formula; symmetry; system; theory; remark; density of states within about 0.2 eV of the Fermi level [states/eV per atom]
RuNi; P4/mmm; (110) facet, 9.1 Å film; PBEsol; -; 1.505
θ-tantalum nitride; -; -; r²SCAN; -; 0.027
NbMoN2; P-6m2; (11-20) facet, 7.4 Å film; PBE; -; 0.443
LaGaSb2; C222_1; (110) facet, 4.3 Å film; PBEsol; doubtful; 0.619